DFT results

intermetallic TaRuZn₂ (Fm-3m, cubic)
functional: MACE-MPA-0 (machine-learned potential)
lowest optical phonon at the zone centre (negative if imaginary): 53.79 cm⁻¹

intermetallic Rh₂Co₄CuAl₇ (Amm2, orthorhombic)
functional: PBEsol
formation energy: -0.66 eV per atom

ZrGeN2 (P4/mmm)
functional: MACE-MPA-0 (machine-learned potential)
formation energy: -0.46 eV per atom

TeMoO6 (P4/mmm), at 7.5 GPa
functional: PET-OMat-S (machine-learned potential)
volume: 13.4 Å³ per atom